Simulation summary

an O vacancy near the interface of amorphous Al2O3 on monolayer WSe2 (3.2 Å into the amorphous Al2O3 from interface 1, total charge +1, reaction: H in the O vacancy → the vacancy + H on a nearby anion) was studied in HISS (remark: one path at one site in one model; an end point may not be fully relaxed; may include a change elsewhere in the stack; the path dips below its end; not checked against measurements), where its ΔE = E_final − E_initial equals 2.40 eV. Within r2SCAN+rVV10, a wurtzite AlN(0001) slab between two HfN(110) contacts held at equal potential (single-domain slab with 8 cation planes, rock-salt-structured HfN strained to match it, abrupt contacts, planes indexed in the direction of the polarization) (remark: not checked against measurements) is found to have an avg. cation Bader charge, cation plane no. 7 of 2.39 e and an avg. cation Bader charge, cation plane no. 8 of 2.00 e. Si at the Σ5 (001) twist grain boundary in bcc W (one solute atom per 1.00 nm²) was studied in r2SCAN (remark: only its sign was checked against measurements), where its ΔW_sep per solute atom (Rice-Wang), solute at the most stable site of either fracture surface, negative for embrittlement equals -1.34 eV and its change in work of separation per unit area (solute at its most stable site on either fracture surface) equals -0.21 J/m2. Within r2SCAN, the O atom (of those within 4 Å) whose 1s level changes most at an O vacancy (charge +2) in amorphous Ga-Zn-O with Ga:Zn = 1:1 (remark: such values missed their lab check; a learned potential made the glass; most sites include a lasting rearrangement of the glass) is found to have an absolute value of C_Q(¹⁷O), averaged over 36 sites of 4.50 MHz, a 36-site minimum of the magnitude of C_Q = eQV_zz/h for O-17 of 1.31 MHz, a highest absolute value of C_Q(¹⁷O) across 36 sites of 6.68 MHz, a ¹⁷O NQCC (C_Q) magnitude scatter (1σ, N = 36 sites) of 1.51 MHz, a mean magnitude of the ¹⁷O quadrupolar coupling constant C_Q over the 12 sites coordinated by 2 Ga and 1 Zn of 5.55 MHz and a mean magnitude of the ¹⁷O quadrupolar coupling constant C_Q over the 3 sites coordinated by 2 Ga and 2 Zn of 3.46 MHz.